First-principles data

Within r2SCAN, trolleite (Al4(PO4)3(OH)3) is found to have an electron density-of-states effective mass of 0.48 m0, an effective density of states in the conduction band at room temperature of 8.2e+18 cm^-3, an energy of the next conduction band above the lowest one of 1.89 eV, a valence-band hole effective mass of 6.5 m0, a hole density-of-states effective mass of 11 m0 and a valence-band effective DOS at room temperature of 9.4e+20 cm^-3.
Within r2SCAN, Tb2HfS5 in Pnma, no. 62 is found to have an electron density-of-states effective mass of 0.69 m0, an effective density of states in the conduction band at room temperature of 1.5e+19 cm^-3, an energy of the next conduction band above the lowest one of 0.42 eV, a valence-band hole effective mass of 0.70 m0, a hole density-of-states effective mass of 0.67 m0 and a valence-band effective DOS at room temperature of 1.4e+19 cm^-3.
Within r2SCAN+rVV10, Cs2SrMgI6 in Fm-3m, no. 225 is found to have an electron density-of-states effective mass of 0.33 m0, an effective density of states in the conduction band at room temperature of 4.8e+18 cm^-3, an energy of the next conduction band above the lowest one of 0.68 eV, a valence-band hole effective mass of 1.3 m0, a hole density-of-states effective mass of 5.3 m0 and a valence-band effective DOS at room temperature of 3e+20 cm^-3.
Within r2SCAN+rVV10, Rb4Br3F in P2/c, no. 13 is found to have an electron density-of-states effective mass of 0.40 m0, an effective density of states in the conduction band at room temperature of 6.4e+18 cm^-3, an energy of the next conduction band above the lowest one of 1.19 eV, a valence-band hole effective mass of 5.2 m0, a hole density-of-states effective mass of 4.6 m0 and a valence-band effective DOS at room temperature of 2.5e+20 cm^-3.
Within r2SCAN, potassium hexahydridoplatinate(IV) in Fm-3m, no. 225 is found to have an electron density-of-states effective mass of 1.2 m0, an effective density of states in the conduction band at room temperature of 3.2e+19 cm^-3, an energy of the next conduction band above the lowest one of 2.84 eV, a valence-band hole effective mass of 4.2 m0, a hole density-of-states effective mass of 23 m0 and a valence-band effective DOS at room temperature of 2.8e+21 cm^-3.
Within r2SCAN+rVV10, K3ClF2 in Immm, no. 71 is found to have an electron density-of-states effective mass of 0.53 m0, an effective density of states in the conduction band at room temperature of 9.7e+18 cm^-3, an energy of the next conduction band above the lowest one of 1.97 eV, a valence-band hole effective mass of 2.4 m0, a hole density-of-states effective mass of 5.1 m0 and a valence-band effective DOS at room temperature of 2.9e+20 cm^-3.
Within r2SCAN+rVV10, Ag2HgCl4 in I-4, no. 82 is found to have an electron density-of-states effective mass of 0.33 m0, an effective density of states in the conduction band at room temperature of 4.7e+18 cm^-3, an energy of the next conduction band above the lowest one of 2.84 eV, a valence-band hole effective mass of 6.0 m0, a hole density-of-states effective mass of 6.2 m0 and a valence-band effective DOS at room temperature of 3.9e+20 cm^-3.
Ca2AgTaO6 in P21/m, no. 11 was studied in r2SCAN, where its electron density-of-states effective mass equals 1.9 m0, its effective density of states in the conduction band at room temperature equals 6.5e+19 cm^-3, its energy of the next conduction band above the lowest one equals 1.02 eV, its valence-band hole effective mass equals 1.6 m0, its hole density-of-states effective mass equals 3.9 m0 and its valence-band effective DOS at room temperature equals 1.9e+20 cm^-3.
Li4RhO4 in P-1, no. 2 was studied in r2SCAN, where its electron density-of-states effective mass equals 2.7 m0, its effective density of states in the conduction band at room temperature equals 1.1e+20 cm^-3, its energy difference from the first conduction band to the next with the same spin equals 2.26 eV, its exchange splitting between the conduction band minima of the two spin channels equals 1.97 eV, its valence-band hole effective mass equals 4.5 m0 and its hole density-of-states effective mass equals 5.3 m0.
Cs2Li3I5 in C2/m, no. 12 was studied in r2SCAN+rVV10, where its electron density-of-states effective mass equals 0.56 m0, its effective density of states in the conduction band at room temperature equals 1.1e+19 cm^-3, its energy of the next conduction band above the lowest one equals 0.50 eV, its valence-band hole effective mass equals 1.3 m0, its hole density-of-states effective mass equals 1.6 m0 and its valence-band effective DOS at room temperature equals 5.3e+19 cm^-3.
RuBrCl6 in C2/c, no. 15 was studied in r2SCAN+rVV10, where its electron density-of-states effective mass equals 22 m0, its effective density of states in the conduction band at room temperature equals 2.6e+21 cm^-3, its energy difference from the first conduction band to the next with the same spin equals 0.00 eV, its valence-band hole effective mass equals 6.1 m0, its hole density-of-states effective mass equals 6.8 m0 and its valence-band effective DOS at room temperature equals 4.4e+20 cm^-3.
Within r2SCAN, Sr3Ce2HfN6 in C2/m, no. 12 is found to have an electron density-of-states effective mass of 1.4 m0, an effective density of states in the conduction band at room temperature of 4.2e+19 cm^-3, an energy of the next conduction band above the lowest one of 0.12 eV, a valence-band hole effective mass of 1.6 m0, a hole density-of-states effective mass of 3.5 m0 and a valence-band effective DOS at room temperature of 1.6e+20 cm^-3.
Within r2SCAN, Rb2Li2SrF7 in C2/m, no. 12 is found to have an electron density-of-states effective mass of 14 m0, an effective density of states in the conduction band at room temperature of 1.4e+21 cm^-3, a valence-band hole effective mass of 5.4 m0, a hole density-of-states effective mass of 10 m0, a valence-band effective DOS at room temperature of 8.5e+20 cm^-3 and a splitting between the top valence band and the next same-spin band of 0.00 eV.
Within r2SCAN+U, MgMn2(PO4)2 in P1, no. 1 is found to have an electron density-of-states effective mass of 0.39 m0, an effective density of states in the conduction band at room temperature of 6.2e+18 cm^-3, an energy difference from the first conduction band to the next with the same spin of 1.19 eV, an exchange splitting between the conduction band minima of the two spin channels of 0.03 eV, a valence-band hole effective mass of 10 m0 and a hole density-of-states effective mass of 8.9 m0.
PbAc2I2 in R-3m, no. 166 was studied in r2SCAN+rVV10, where its electron density-of-states effective mass equals 1.6 m0, its effective density of states in the conduction band at room temperature equals 5.1e+19 cm^-3, its energy of the next conduction band above the lowest one equals 1.43 eV, its valence-band hole effective mass equals 1.6 m0, its hole density-of-states effective mass equals 3.5 m0 and its valence-band effective DOS at room temperature equals 1.6e+20 cm^-3.
CsAg2I3 in Pnma, no. 62 was studied in r2SCAN+rVV10, where its electron density-of-states effective mass equals 0.31 m0, its effective density of states in the conduction band at room temperature equals 4.4e+18 cm^-3, its energy of the next conduction band above the lowest one equals 0.91 eV, its valence-band hole effective mass equals 3.5 m0, its hole density-of-states effective mass equals 5.0 m0 and its valence-band effective DOS at room temperature equals 2.8e+20 cm^-3.